Simulation summary

r²SCAN+rVV10 predicts that C17H13FO4S in P-1 has an E_form of -0.21 eV per atom.